Calculated properties

With r2SCAN meta-GGA, we obtain for Ti3Te (Pm-3m) a cell parameter a of 4.128 Å, a ρ_calc of 6.403 g cm⁻³, a ⟨d_NN⟩ of 2.919 Å and a min. internuclear distance of 2.919 Å.

With r2SCAN meta-GGA, we obtain for a Ta_Mo center in Ti₆MoFe (I4/mmm, No. 139) (1 of 4 replaced) a cell parameter a of 4.381 Å, a c lattice constant of 13.24 Å, a mean distance between the dopant and its 8 nearest neighbours of 2.678 Å and a ΔV/V (per-atom volumes) of 0.625 %.

With r2SCAN meta-GGA, we obtain for TaZn₃ (P4/mmm, No. 123) a cell parameter a of 2.862 Å and a c lattice constant of 7.207 Å.

With r2SCAN meta-GGA, we obtain for a vanadium dopant on a Zr site in K₂Li₂ZrTe₄ (C222, No. 21) (1 of 4 replaced) a cell parameter a of 6.555 Å, a b-axis lattice constant of 14.45 Å, a c lattice constant of 6.541 Å, a mean distance between the dopant and its 4 nearest neighbours of 2.575 Å and a ΔV/V (per-atom volumes) of -1.405 %.

Calculations on Ag₂CuAl₄ (Imm2, No. 44) with r2SCAN meta-GGA yield a cell parameter a of 2.815 Å, a b-axis lattice constant of 3.863 Å and a c lattice constant of 19.96 Å.

Calculations on Li substituting for P (site 4 of 5) in BeP2 (C2/c) (1 in 32) with HSE06 hybrid DFT yield a cell parameter a of 10.03 Å, a b-axis lattice constant of 10.04 Å, a c lattice constant of 7.924 Å, a mean distance between the dopant and its 4 nearest neighbours of 2.415 Å and a ΔV/V (per-atom volumes) of 0.662 %.

Calculations on a Br_S center (site 1 of 3) in Cu₂ZnSnS₄ (Pmn2₁, No. 31) (1 of 16 replaced) with r2SCAN meta-GGA yield a cell parameter a of 7.633 Å, a b-axis lattice constant of 6.688 Å, a c lattice constant of 6.368 Å, a mean distance between the dopant and its 4 nearest neighbours of 2.684 Å and a ΔV/V (per-atom volumes) of 2.458 %.

Calculations on Cs4HClBr2 (P2/m) with HSE06 hybrid DFT yield a cell parameter a of 8.662 Å, a b-axis lattice constant of 5.003 Å and a c lattice constant of 8.698 Å.

With r2SCAN meta-GGA, we obtain for a Cu_Al center (site 1 of 2) in D022 TiAl₃ (1 of 27 replaced) a cell parameter a of 3.825 Å, a c lattice constant of 8.525 Å, a mean distance between the dopant and its 12 nearest neighbours of 2.790 Å and a ΔV/V (per-atom volumes) of -0.375 %.

With r2SCAN meta-GGA, we obtain for ordered Ta₁.₇₅Nb₀.₂₅C (P3m1, No. 156) a cell parameter a of 3.112 Å and a c lattice constant of 19.80 Å.

With r2SCAN meta-GGA, we obtain for Ti₃MoC₃N (R3m, No. 160) a cell parameter a of 3.043 Å and a c lattice constant of 29.91 Å.

With r2SCAN+D3(BJ), we obtain for HfPt₄S₂Se₈ (P-3m1, No. 164) a cell parameter a of 3.688 Å and a c lattice constant of 27.39 Å.

With DFT (PBEsol), we obtain for a (001) surface slab of V₂W₅ (~14 Å slab cut parallel to the {310} planes of the cubic parent structure) a cell parameter a of 3.099 Å, a b-axis lattice constant of 9.792 Å, a ⟨d_NN⟩ of 2.607 Å and a geometric thickness (center to center of the outermost atoms) of 12.43 Å.

With r2SCAN meta-GGA, we obtain for a Sn_Ga center in NaGaGeO₄ (I-4, No. 82) (1 of 5 replaced) a cell parameter a of 5.061 Å, a c lattice constant of 8.004 Å, a mean distance between the dopant and its 4 nearest neighbours of 2.064 Å and a ΔV/V (per-atom volumes) of 2.916 %.

With r2SCAN meta-GGA, we obtain for a Bi_Se center (8-fold site) in ZrSe₂ (P4/nmm, No. 129) (1 of 16 replaced) a cell parameter a of 4.272 Å, a c lattice constant of 7.267 Å, a mean distance between the dopant and its 8 nearest neighbours of 3.001 Å and a ΔV/V (per-atom volumes) of 1.281 %.

With r2SCAN meta-GGA, we obtain for an Al_Ga center in Ga₆Ge₅ (R-3c, No. 167) (1 of 36 replaced) a cell parameter a of 11.50 Å, a c lattice constant of 11.58 Å, a mean distance between the dopant and its 5 nearest neighbours of 2.606 Å and a ΔV/V (per-atom volumes) of -0.019 %.